First-principles data

| Crystal | Symmetry | Case | Method | E_surf [J m⁻²] |
|---|---|---|---|---|
| SnLa2BaO6(001) surface | P21/c | d_slab = 13.1 Å | SevenNet-0 (machine-learned potential) | 1.00 |
| SnPtMg2(110) surface | P4/mmm | d_slab = 8.9 Å | MACE-MPA-0 (machine-learned potential) | 0.74 |
| Mo4W2Ta(010) surface | Cm | d_slab = 6.3 Å | EAM (force field) | 2.65 |
| L10 RhV(110) surface | - | d_slab = 21.0 Å | r²SCAN+rVV10 | 3.11 |